DFT results

We ran PET-MAD-S 1.6 (machine-learned potential) on Nb4GaC2 in R-3m (-1% uniaxial strain along [11-20]) and found that its energy relative to the unstrained cell is 1.260 meV/atom and its uniaxial stress, positive in tension is -2.711 GPa.

We ran PET-MAD-S 1.6 (machine-learned potential) on WMo₅N₃ in P3m1 (+3% equibiaxial strain in (0001), other strain components zero) and found that its energy relative to the unstrained cell is 37.15 meV/atom and its mean in-plane stress, positive in tension is 16.03 GPa.

When NaBiTi2O6 in R3 (+2.4% biaxial strain in the (0001) plane) is calculated with r2SCAN meta-GGA, the energy relative to the unstrained cell is 12.92 meV/atom and the mean in-plane stress, positive in tension is 7.362 GPa.

We ran rigid-ion Morse (force field) on Zn₂SiO₄ in I-42d (-1% [001] uniaxial strain) and found that its energy relative to the unstrained cell is 0.249 meV/atom and its uniaxial stress, positive in tension is -0.720 GPa.

When MoPt in Pmma (+3% biaxial strain in the (001) plane, other dimensions held) is calculated with MEAM (force field), the energy relative to the unstrained cell is 46.33 meV/atom and the mean in-plane stress, positive in tension is 15.34 GPa.

We ran DFT (PBEsol) on GaAl₅As₆ in Pmm2 ((001) biaxial strain, ε = +1.2%) and found that its energy relative to the unstrained cell is 2.132 meV/atom and its mean in-plane stress, positive in tension is 1.251 GPa.

When Cd₅Hg₂STe₆ in Cm ((001) biaxial strain, ε = -1.2%) is calculated with PET-MAD-S 1.6+D3(BJ) (machine-learned potential), the energy relative to the unstrained cell is 1.381 meV/atom and the mean in-plane stress, positive in tension is -0.566 GPa.

We ran r2SCAN+D4 on LuAu₂ in P6/mmm (ε = +3.6% along [0001], all other strain components zero) (remark: doubtful) and found that its energy relative to the unstrained cell is 10.08 meV/atom.

When Ti₃Se₄ in C2/m (+0.75% [001] uniaxial strain) is calculated with PET-OMat-S (machine-learned potential), the energy relative to the unstrained cell is 0.235 meV/atom and the uniaxial stress, positive in tension is 0.507 GPa.

We ran PET-OMat-S+D3(BJ) (machine-learned potential) on CdZn₅S₆ in R3 (+4.5% [11-20] uniaxial strain) and found that its energy relative to the unstrained cell is 10.23 meV/atom and its uniaxial stress, positive in tension is 3.597 GPa.

When ordered Sn₀.₆₂₅Ge₀.₃₇₅O in P4mm ((001) biaxial strain, ε = +1.5%) is calculated with r2SCAN+rVV10, the energy relative to the unstrained cell is 4.273 meV/atom and the mean in-plane stress, positive in tension is 3.003 GPa.

When Fe3Co in Immm (+4.5% biaxial strain in the (010) plane, other dimensions held) is calculated with MEAM (force field), the energy relative to the unstrained cell is 58.80 meV/atom and the mean in-plane stress, positive in tension is 15.91 GPa.

When Cs₂H₂Te in C2/c (+2% equibiaxial strain in (010), other strain components zero) is calculated with r2SCAN meta-GGA, the energy relative to the unstrained cell is 2.046 meV/atom and the mean in-plane stress, positive in tension is 0.442 GPa.

We ran PET-MAD-S 1.6 (machine-learned potential) on orthorhombic WP₂ (shear strain of +3.6% between the [100] and [001] directions) and found that its energy relative to the unstrained cell is 8.939 meV/atom and its shear stress is 5.399 GPa.

We ran SevenNet-l3i5 (machine-learned potential) on Ti4Mo3 in C2/m (+3% biaxial strain in the (100) plane) and found that its energy relative to the unstrained cell is 9.914 meV/atom and its mean in-plane stress, positive in tension is 3.228 GPa.

When Co2Pt5Ni3 in C2/m (+1.6% biaxial strain in the (001) plane, other dimensions held) is calculated with PET-OMat-S (machine-learned potential), the energy relative to the unstrained cell is 9.253 meV/atom and the mean in-plane stress, positive in tension is 6.720 GPa.